Simulation summary

## defect chalcopyrite cadmium indium telluride, neutral lithium at an interstitial site, relative to the pure elements, supercell of 35 atoms
DFT-PBEsol results
remark: doubtful
ΔEf: -0.82 eV

## ZrSi2 in Cmcm, neutral B interstitial, 30-atom cell, Si-rich
r2SCAN+D3(BJ)-ATM results
remark: doubtful: it includes the strain energy of another functional's geometry
ΔEf: 2.54 eV